- W self-diffusion along the Σ3 (112)[1-10] symmetric tilt grain boundary in bcc W: r²SCAN (remark: this method missed its lab check) energy barrier for tungsten-vacancy migration parallel to [11̄0] 1.72 eV, energy barrier for tungsten-vacancy migration parallel to [111̄] 1.47 eV, tungsten self-interstitial migration barrier, [11̄0] direction 1.43 eV, tungsten self-interstitial migration barrier, [111̄] direction 0.00 eV